compound  space group  theory  remark  net spin moment [μB per atom]
Ag2CdSiTe4  I-42m  DFT (r2SCAN)  -  0.00
MgMn8Si10O30  P1  DFT (r2SCAN)  the magnetic order is undecided  0.37
Ti2ZnN MAX phase  -  DFT (PBEsol)  -  0.00
BiInTe2  R-3m  HSEsol  -  0.00